{"formula": "reaction RhCl(PF3)2(g) + Si2H6(g) → Rh(SiH3)(PF3)2(g) + SiH3Cl(g)", "xc": "transition-state theory with Eckart tunneling on PBE0-D3(BJ)//ωB97X-D3(BJ)", "remark": "not checked against measurements; in ωB97M-V at 300 °C it's limited by collisions, so only an upper bound; a far lower saddle may exist; overstated, as the saddle lies below the reactants", "log10 of the high-pressure-limit rate constant (cm³ molecule⁻¹ s⁻¹) at 100 °C": -9.5, "log10 of the high-pressure-limit rate constant (cm³ molecule⁻¹ s⁻¹) at 200 °C": -9.5, "log10 of the high-pressure-limit rate constant (cm³ molecule⁻¹ s⁻¹) at 300 °C": -9.4, "log10 of the high-pressure-limit rate constant (cm³ molecule⁻¹ s⁻¹) at 400 °C": -9.4}
{"formula": "TaCl5 + SiH(CH3)3 → TaHCl4 + SiCl(CH3)3 (gas-phase ligand exchange)", "xc": "transition-state theory with Eckart tunneling on PBE0-D3(BJ)//ωB97X-D3(BJ)", "remark": "not checked against measurements", "log10 of the high-pressure-limit rate constant (cm³ molecule⁻¹ s⁻¹) at 100 °C": -21.1, "log10 of the high-pressure-limit rate constant (cm³ molecule⁻¹ s⁻¹) at 200 °C": -19.8, "log10 of the high-pressure-limit rate constant (cm³ molecule⁻¹ s⁻¹) at 300 °C": -18.9, "log10 of the high-pressure-limit rate constant (cm³ molecule⁻¹ s⁻¹) at 400 °C": -18.2}
{"formula": "TiF4 + Si2H6 → TiHF3 + SiH3SiH2F (gas-phase ligand exchange)", "xc": "transition-state theory with Eckart tunneling on CCSD(T)//ωB97X-D3(BJ)", "remark": "not checked against measurements; its basis overbinds saddles with such heavy atoms, so the barrier is probably too low", "log10 of the high-pressure-limit rate constant (cm³ molecule⁻¹ s⁻¹) at 100 °C": -28.9, "log10 of the high-pressure-limit rate constant (cm³ molecule⁻¹ s⁻¹) at 200 °C": -25.6, "log10 of the high-pressure-limit rate constant (cm³ molecule⁻¹ s⁻¹) at 300 °C": -23.5, "log10 of the high-pressure-limit rate constant (cm³ molecule⁻¹ s⁻¹) at 400 °C": -22.0}
{"formula": "TaCl5 + Al(C2H5)3 → Ta(C2H5)Cl4 + Al(C2H5)2Cl (gas-phase ligand exchange)", "xc": "transition-state theory with Eckart tunneling on ωB97M-V//ωB97X-D3(BJ)", "remark": "not checked against measurements; overstated, as the saddle lies below the reactants", "log10 of the high-pressure-limit rate constant (cm³ molecule⁻¹ s⁻¹) at 100 °C": -9.6, "log10 of the high-pressure-limit rate constant (cm³ molecule⁻¹ s⁻¹) at 200 °C": -9.6, "log10 of the high-pressure-limit rate constant (cm³ molecule⁻¹ s⁻¹) at 300 °C": -10.0, "log10 of the high-pressure-limit rate constant (cm³ molecule⁻¹ s⁻¹) at 400 °C": -10.8}
{"formula": "gas-phase reaction H2O + SiH(OSiH3)3 → H2 + Si(OH)(OSiH3)3", "case": "second reactant: a molecular model of a hydride; surface modeled: silica", "xc": "transition-state theory with Eckart tunneling on r2SCAN-D4//ωB97X-D3(BJ)", "remark": "not checked against measurements", "log10 of the high-pressure-limit rate constant (cm³ molecule⁻¹ s⁻¹) at 100 °C": -30.6, "log10 of the high-pressure-limit rate constant (cm³ molecule⁻¹ s⁻¹) at 200 °C": -27.1, "log10 of the high-pressure-limit rate constant (cm³ molecule⁻¹ s⁻¹) at 300 °C": -24.7, "log10 of the high-pressure-limit rate constant (cm³ molecule⁻¹ s⁻¹) at 400 °C": -23.0}
{"formula": "SnCl + HCl abstraction channel of the gas-phase H + SnCl2 reaction", "xc": "transition-state theory with Eckart tunneling on ωB97M-V//ωB97X-D3(BJ)", "remark": "overstated, as the saddle lies below the reactants", "log10 of the high-pressure-limit rate constant (cm³ molecule⁻¹ s⁻¹) at 100 °C": -9.9, "log10 of the high-pressure-limit rate constant (cm³ molecule⁻¹ s⁻¹) at 200 °C": -10.0, "log10 of the high-pressure-limit rate constant (cm³ molecule⁻¹ s⁻¹) at 300 °C": -10.0, "log10 of the high-pressure-limit rate constant (cm³ molecule⁻¹ s⁻¹) at 400 °C": -10.1}
{"formula": "the gas-phase reaction MoF6 + cyclo[NHSiH2NHSiH2] → Mo(NHSiH2NHSiH2F)F5", "case": "second reactant: a molecular model of a silazane ring of two Si; surface modeled: silicon nitride", "xc": "transition-state theory with Eckart tunneling on ωB97M-V//ωB97X-D3(BJ)", "remark": "not checked against measurements; a structure keeps a stray imaginary mode; overstated, as the saddle lies below the reactants", "log10 of the high-pressure-limit rate constant (cm³ molecule⁻¹ s⁻¹) at 100 °C": -13.1, "log10 of the high-pressure-limit rate constant (cm³ molecule⁻¹ s⁻¹) at 200 °C": -13.6, "log10 of the high-pressure-limit rate constant (cm³ molecule⁻¹ s⁻¹) at 300 °C": -13.9, "log10 of the high-pressure-limit rate constant (cm³ molecule⁻¹ s⁻¹) at 400 °C": -14.0}
{"formula": "the gas-phase ligand exchange ReF6 + Al(CH3)3 → Re(CH3)F5 + Al(CH3)2F", "xc": "transition-state theory with Eckart tunneling on ωB97M-V//ωB97X-D3(BJ)", "remark": "not checked against measurements; strong spin-orbit coupling is left out", "log10 of the high-pressure-limit rate constant (cm³ molecule⁻¹ s⁻¹) at 100 °C": -18.5, "log10 of the high-pressure-limit rate constant (cm³ molecule⁻¹ s⁻¹) at 200 °C": -17.7, "log10 of the high-pressure-limit rate constant (cm³ molecule⁻¹ s⁻¹) at 300 °C": -17.2, "log10 of the high-pressure-limit rate constant (cm³ molecule⁻¹ s⁻¹) at 400 °C": -16.8}
{"formula": "gas-phase reaction MoO2Br2 + cyclo[OSiH2OSiH2] → MoO2(OSiH2OSiH2Br)Br", "case": "second reactant: a molecular model of a siloxane ring of two Si; surface modeled: silica", "xc": "transition-state theory with Eckart tunneling on ωB97M-V//ωB97X-D3(BJ)", "remark": "not checked against measurements; overstated, as the saddle lies below the reactants", "log10 of the high-pressure-limit rate constant (cm³ molecule⁻¹ s⁻¹) at 100 °C": -14.5, "log10 of the high-pressure-limit rate constant (cm³ molecule⁻¹ s⁻¹) at 200 °C": -14.6, "log10 of the high-pressure-limit rate constant (cm³ molecule⁻¹ s⁻¹) at 300 °C": -14.6, "log10 of the high-pressure-limit rate constant (cm³ molecule⁻¹ s⁻¹) at 400 °C": -14.6}
{"formula": "addition WOF4(g) + SiH4(g) → WH(SiH3O)F4(g)", "xc": "transition-state theory with Eckart tunneling on r2SCAN-D4//ωB97X-D3(BJ)", "remark": "not checked against measurements; may be far slower at low pressure", "log10 of the high-pressure-limit rate constant (cm³ molecule⁻¹ s⁻¹) at 100 °C": -27.1, "log10 of the high-pressure-limit rate constant (cm³ molecule⁻¹ s⁻¹) at 200 °C": -24.1, "log10 of the high-pressure-limit rate constant (cm³ molecule⁻¹ s⁻¹) at 300 °C": -22.1, "log10 of the high-pressure-limit rate constant (cm³ molecule⁻¹ s⁻¹) at 400 °C": -20.7}
{"formula": "gas-phase abstraction from MoO2I2 by SiCl3 to form MoO2I and SiCl3I", "xc": "transition-state theory with Eckart tunneling on ωB97M-V//ωB97X-D3(BJ)", "remark": "not checked against measurements; part of the path wasn't followed, so the barrier may be higher; overstated, as the saddle lies below the reactants", "log10 of the high-pressure-limit rate constant (cm³ molecule⁻¹ s⁻¹) at 100 °C": -15.1, "log10 of the high-pressure-limit rate constant (cm³ molecule⁻¹ s⁻¹) at 200 °C": -15.1, "log10 of the high-pressure-limit rate constant (cm³ molecule⁻¹ s⁻¹) at 300 °C": -15.1, "log10 of the high-pressure-limit rate constant (cm³ molecule⁻¹ s⁻¹) at 400 °C": -15.1}
{"formula": "gas-phase protolysis Mo(CH2CHCH2)Cp(CO)2 + CH3OH → Mo(CH2CHCH2)(CH3O)(CO)2 + CpH", "xc": "transition-state theory with Eckart tunneling on PW6B95-D3(BJ)//ωB97X-D3(BJ)", "remark": "the same calculation in ωB97M-V missed its lab check on rates; part of the path wasn't followed, so the barrier may be higher", "log10 of the high-pressure-limit rate constant (cm³ molecule⁻¹ s⁻¹) at 100 °C": -36.1, "log10 of the high-pressure-limit rate constant (cm³ molecule⁻¹ s⁻¹) at 200 °C": -31.5, "log10 of the high-pressure-limit rate constant (cm³ molecule⁻¹ s⁻¹) at 300 °C": -28.5, "log10 of the high-pressure-limit rate constant (cm³ molecule⁻¹ s⁻¹) at 400 °C": -26.3}